Simulation summary

With DFT-LDA, we obtain for antipolar orthorhombic Pbca Hf0.5Zr0.5O2 with a calcium cation fraction of 3.12% and a compensating oxygen-vacancy concentration of 1.56% of O sites (0% biaxial strain relative to the polar phase's (111) plane, lowest-energy orientation for this phase, one Zr16Hf15CaO63 SQS cell) (remark: not checked against measurements) a shortest edge of the pseudocubic cell of 4.985 Å, a middle edge of the pseudocubic cell of 5.038 Å and a longest edge of the pseudocubic cell of 5.203 Å.
With r²SCAN, we obtain for tetragonal (P42/nmc) ZrO2 with Cd on 6.25% of the cation sites and compensating vacancies on 3.12% of the O sites (stress-free, one quasi-random Zr30Cd2O62 cell) (remark: not checked against measurements) a shortest edge of the pseudocubic cell of 5.109 Å, a middle edge of the pseudocubic cell of 5.113 Å and a longest edge of the pseudocubic cell of 5.202 Å.
With DFT-LDA, we obtain for ZrO2 in the antipolar orthorhombic phase, space group Pbca (No. 61) (film constrained in plane to the (001) net of the polar phase, biaxially strained by +2%, in its own energetically favored orientation) (remark: not checked against measurements) a shortest edge of the pseudocubic cell of 4.902 Å, a middle edge of the pseudocubic cell of 5.117 Å and a longest edge of the pseudocubic cell of 5.318 Å.
With r²SCAN, we obtain for antipolar orthorhombic Pbca HfO2 with a cadmium cation fraction of 3.12% and a compensating oxygen-vacancy concentration of 1.56% of O sites (zero stress, one Hf31CdO63 special quasirandom structure (SQS)) (remark: not checked against measurements) a shortest edge of the pseudocubic cell of 5.008 Å, a middle edge of the pseudocubic cell of 5.082 Å and a longest edge of the pseudocubic cell of 5.234 Å.
With r²SCAN+rVV10, we obtain for charge-compensated Y-doped tetragonal ZrO2 (P42/nmc) with Y on 12.5% of cation sites and vacancies on 3.12% of O sites (0% biaxial strain relative to the polar phase's (111) plane, lowest-energy orientation for this phase, one Zr28Y4O62 SQS cell) (remark: not checked against measurements; the tetragonal cell is distorted, and is tetragonal only on average) a shortest edge of the pseudocubic cell of 5.147 Å, a middle edge of the pseudocubic cell of 5.154 Å and a longest edge of the pseudocubic cell of 5.154 Å.
With r²SCAN, we obtain for monoclinic HfO2 (P21/c) with La on 6.25% of its metal sites, 1.56% of its O sites vacant as charge compensation and an extra 3.12% vacant without it (zero stress, one Hf30La2O61 special quasirandom structure (SQS)) (remark: not checked against measurements) a shortest edge of the pseudocubic cell of 5.120 Å, a middle edge of the pseudocubic cell of 5.213 Å and a longest edge of the pseudocubic cell of 5.292 Å.
With r²SCAN+rVV10, we obtain for charge-compensated Sm-doped tetragonal HfO2 (P42/nmc) with Sm on 12.5% of cation sites and vacancies on 3.12% of O sites (zero stress, one Hf28Sm4O62 special quasirandom structure (SQS)) (remark: not checked against measurements; the tetragonal cell is distorted, and is tetragonal only on average; nearer to cubic than to tetragonal) a shortest edge of the pseudocubic cell of 5.115 Å, a middle edge of the pseudocubic cell of 5.134 Å and a longest edge of the pseudocubic cell of 5.134 Å.
With HSE, we obtain for t-phase HfO2 (space group P42/nmc) with 25 cation% Ce (zero stress, one Hf24Ce8O64 special quasirandom structure (SQS)) (remark: not checked against measurements; the tetragonal cell is distorted, and is tetragonal only on average) a shortest edge of the pseudocubic cell of 5.154 Å, a middle edge of the pseudocubic cell of 5.172 Å and a longest edge of the pseudocubic cell of 5.300 Å.